First-principles data

When S solute at an asymmetric Σ75 (3 -4 0)/(2 -11 10) boundary (θ = 52.2°) in BCC W (lowest-energy decoration found, 2.66 solute atoms per nm²) is calculated with DFT (PBEsol) (remark: not checked against measurements), the segregation energy from its most stable site in bulk W, mean per solute atom (negative if bound) is -3.20 eV.